crystal  symmetry  functional  result
PtGe  C2/m  r²SCAN  C46 -35.1 GPa
KSrCuH4  P21/m  r²SCAN  C46 -2.6 GPa
Sr2Mg2Zn  C2/c  r²SCAN  C44 14.9 GPa; C55 16.9 GPa; C66 11.1 GPa; C15 -7.8 GPa; C25 2.2 GPa; C35 2.1 GPa
La₃Ag₄Au₂  C2/m  r²SCAN  C46 2.8 GPa